Calculated properties

With r²SCAN, we obtain for O grain boundary diffusion along the Σ9 (221)[1-10] symmetric tilt boundary in fcc Ir (remark: this method missed its lab check) a segregation energy relative to the most stable site in bulk Ir (negative = favourable) of -0.85 eV.

Calculations on Mg(Ga)-v(P) in GaP (charge -3, spin 1/2, about Cs symmetry, nucleus: P with 4 Ga at 2.35 to 2.45 Å, 2.45 Å from the atom with the most spin, mean of 2 alike) with HSE yield a net spin within the atom's Voronoi cell of 0.016 electrons, a net s-electron spin within the atom's projector augmented-wave sphere of 0.001 electrons, a p-projected spin magnetization within the atom's PAW sphere of 0.005 electrons and a d-orbital spin population in the atom's PAW sphere of 0.001 electrons.

Calculations on Sc on Ti's site in tetragonal SrTiO3 in I4/mcm (charge -1, atom: Sr with 12 O at 2.59 to 2.95 Å, 3.4 Å from the defect) with HSE06 ΔSCF on r²SCAN geometries (remark: such values missed their lab check, which had only other elements) yield a ΔBE(Sr 3d) vs. defect-free bulk of 0.04 eV.

With r²SCAN, we obtain for an O atom (neighbours Zn at 2.03 Å (which has 4 O), Zn at 2.03 Å (4 O), In at 2.14 Å (5 O), In at 2.19 Å (4 O); 3.0 Å from the defect) at an O vacancy holding one H (charge 0; as H on metal; the missing O was bonded to 3 In and 1 Zn; nearest metals Zn at 2.3 Å, In at 2.3 Å, In at 2.3 Å, In at 2.6 Å and In at 3.0 Å) in amorphous phase of In-Ga-Zn-O with 1:3:6 cation stoichiometry (remark: not checked against measurements; a learned potential made the glass; it may ionize in a larger cell; this form is never the stable one in HSE06) an isotropic component of the ¹⁷O hyperfine tensor of -173 MHz, a smallest-magnitude principal component of the oxygen-17 hyperfine interaction of -165 MHz, a principal ¹⁷O HFCC (middle in magnitude) of -165 MHz and a largest-magnitude principal value of the ¹⁷O hyperfine tensor of -190 MHz.